partially F-terminated AlN(0001) (three F to every four top Al atoms), surface Al atom (bonded to 3 N, and to Cl of the adsorbate; 1.8 Å below the adsorbate-free surface's top heavy atom; one of 2 alike) beside intact adsorbed BCl3, adsorption density 1.00 nm⁻² by r2SCAN ΔSCF on r2SCAN+rVV10 geometries (remark: its lab check passed, but had no case like this; the slab has an unscreened polarization field; a bond of the surface opens) -> relaxation contribution to the Al 2p3/2 chemical shift with respect to the substrate peak 0.09 eV